When Y4Pd12Ga [Im-3m] is calculated with r²SCAN, the V/N is 17.4 Å³ per atom.
When Ca2Zn3 [Immm] is calculated with r²SCAN, the V/N is 22.4 Å³ per atom.
We ran r²SCAN on NbNi3Pd2 [Cmmm] and found that its V/N is 13.1 Å³ per atom.
When LaBiO2S [P3m1] is calculated with r²SCAN, the V/N is 19.2 Å³ per atom.
We ran r2SCAN+U on K3NpMo2O10 [P-1] and found that its V/N is 17.7 Å³ per atom.
We ran r2SCAN+rVV10 on Cs4Bi2CuCl12 [C2/m] and found that its V/N is 30.4 Å³ per atom.
When K3Cu2MgF9 [Pmmm] is calculated with r2SCAN+U, the V/N is 12.9 Å³ per atom.
We ran r²SCAN on La2RhIr [Amm2] and found that its V/N is 23.8 Å³ per atom.
When LiAc3Mn2O9 [P-3m1] is calculated with r2SCAN+U, the V/N is 11.9 Å³ per atom.
We ran r²SCAN on Zr3CoNiAuAl3 [P-6] and found that its V/N is 16.7 Å³ per atom.
We ran r2SCAN+rVV10 on BaPrAlSe4 [P21/m] and found that its V/N is 28.5 Å³ per atom.
When CdZnTe2 [P3m1] is calculated with r2SCAN+rVV10, the V/N is 31.3 Å³ per atom.
We ran r2SCAN+U on MnPd2F8 [C2/c] and found that its V/N is 13.9 Å³ per atom.
When CaNi2As2 [I4/mmm] is calculated with r²SCAN, the V/N is 16.3 Å³ per atom.
When K3LiTl2I6 [C2/m] is calculated with r2SCAN+rVV10, the V/N is 40.1 Å³ per atom.
We ran r²SCAN on Ca2Au15In2 [R-3m] and found that its V/N is 20.1 Å³ per atom.